DFT results

With DLPNO-CCSD(T)/CBS//B3LYP-D4 plus ωB97M-V/SMD solvation, we obtain for the aqueous cleavage of the Si-N bond of Si(OH)3-NHBH2 (a cluster model of SiBN) by OH⁻ (3 further explicit waters, etchant at 1 mol/L, associative path) (remark: this method missed its lab check; the change with temperature is unreliable; ωB97M-V's Si-N barriers are far below those from measured etch rates) a log10 k (Eyring, per bond, k in s⁻¹, 80 °C, 1 M etchant) of 2.6.